Computed values

DD-PBE0 on HSE06 geometries run on GaN, complex formed by an indium atom occupying a gallium lattice site and a zinc atom occupying a gallium lattice site (In_Ga–Zn_Ga), charge 0, spin 1/2, about Cs symmetry, nucleus: Ga with 4 N at 1.94 to 1.96 Å, 1.94 Å from the atom with the most spin finished: ⁶⁹Ga quadrupole coupling constant = 9.11 MHz, Voronoi spin population of the atom = -0.006 electrons